At the hybrid DFT (HSE06) level, C on O's site next to N on O's site in monoclinic ZrO2 (P21/c) (charge +2, spin 1/2, on the O site with 3 Zr at a mean 2.09 Å and the O site with 3 Zr at a mean 2.09 Å, about C1 symmetry, nucleus: Zr with 6 O at 2.04 to 2.29 Å and 1 C at 2.41 Å, 2.41 Å from the atom with the most spin) (remark: not checked against measurements) shows a ⁹¹Zr quadrupole coupling constant CQ of -32.3 MHz and an asymmetry parameter η of 0.61.
According to PBEsol + harmonic transition-state theory on rescaled r2SCAN geometries and vibrations, interstitial Ar (Arᵢ) diffusion in hexagonal tantalum nitride (No. 187) (Ar on the N site with that atom kicked out in the ground state, along the fastest diffusion direction, [001]) (remark: not checked against measurements; the small cell strains the interstitial, raising its energy; a lower, broken-up form of the interstitial isn't counted; the small cell strains the saddle, raising its energy; a lower path may have been missed; most of the impurity would be trapped at vacancies, so a measured diffusivity would be lower; reaching this path from the most stable site may cost more) has a log10 of the diffusion coefficient in m²/s at 100 °C of -36.4, a log10 of the diffusion coefficient in m²/s at 400 °C of -23.3, a log10 of the diffusion coefficient in m²/s at 800 °C of -17.2, a diffusion Ea (local Arrhenius slope, 400 °C) of 2.17 eV and a log10 D0 (D0 in m²/s, T = 400 °C) of -7.0.
According to r2SCAN+rVV10, an isolated B adatom on Pt(100) (remark: this method missed its lab check on barriers; the saddle lies beneath the surface) has a hopping barrier along the easiest diffusion direction of 1.414 eV.
At the r2SCAN+rVV10//rev-vdW-DF2 level, the reaction Zr(CH3)* + H* → Zr* + CH4* on Si-terminated ZrSi2(021) (axes c < a < b) (remark: this method puts whole depositions too far uphill) shows a reaction energy E_rxn, non-interacting separate adsorbates of 0.45 eV.
According to r2SCAN+rVV10, one H2O molecule in GeSe₂ with an amorphous structure (most stable site in a single supercell, center 2.98 Å from the nearest unperturbed host atom, shortest guest–host distance d(H–Se) = 2.59 Å, static) (remark: a learned potential made the glass) has a molecular Bader charge of -0.03 e, a max. bond length (molecule) of 0.972 Å, a maximum atomic displacement of the glass of 0.22 Å and a ΔE_strain of the amorphous host of 0.05 eV.
According to r2SCAN on HSE06 geometries, the S-N pair (S_O–N_O) in wurtzite zinc oxide (No. 186) (charge +2, spin 1/2, about C1 symmetry, nucleus: O with 4 Zn at 1.95 to 2.00 Å, 3.85 Å from the atom with the most spin) (remark: in a test radical the isotropic part was over 25% off the all-electron value) has an a_iso(¹⁷O) of -15.9 MHz and an axial component of the ¹⁷O hyperfine tensor, (A∥ − A_iso)/2 of -7.86 MHz.
At the HSE06 on r2SCAN geometries level, an O atom (bonded to 3 In and 1 Zn at 2.11 to 2.20 Å) in amorphous In-Ga-Zn oxide (In:Ga:Zn = 2:1:1) (defect-free, quenched sample 8) (remark: such values missed their lab check; a learned potential made the glass) shows a ¹⁷O NMR quadrupolar coupling parameter C_Q of -0.96 MHz.
At the DD-r2SCAN level, the Zr-Zr pair (Zr_Si–Zr_Si) in alpha-quartz silica (No. 154) (M_tot = 1 μ_B at q = +1, M_tot = 0 μ_B at q = 0) (remark: it has rearranged away from the named sites; the pair isn't bound at some charges; one vibration describes it poorly; such values missed their lab check) shows a HR factor, q = +1, starting at the q = 0 geometry of 96, an effective phonon energy ħΩ in charge state +1, along the +1/0 configuration coordinate of 21 meV, a HR factor, q = 0, starting at the q = +1 geometry of 100, an effective phonon energy ħΩ in charge state 0, along the +1/0 configuration coordinate of 21 meV and a spectral width of the emission at T = 0 K (e⁻ capture, initial q = +1) of 0.58 eV.